Calculated properties

Pd2Ga2Al, (10-10) film, about 11 Å thick (on the ordered crystal's own axes), with Tl for the outermost Ga | r2SCAN meta-GGA | electron work function 4.07 eV
(100)-oriented InPd2SrSi surface [P4/nmm], 6.5 Å film | r2SCAN meta-GGA | electron work function 3.65 eV